DFT results

Sc₅Si₂Sb in Fmmm, neutral Sc vacancy (V_Sc) (4-fold site), 32-atom supercell
functional: MS-B86bl
density of states within about 0.4 eV of the Fermi energy: 1.028 states/eV per atom

Nb₂Ir₉Rh in P4/mmm, Au atom occupying an Ir lattice site (Au_Ir) (site 2 of 4), 2.78% Au doping
functional: PBEsol
density of states within about 0.4 eV of the Fermi energy: 0.798 states/eV per atom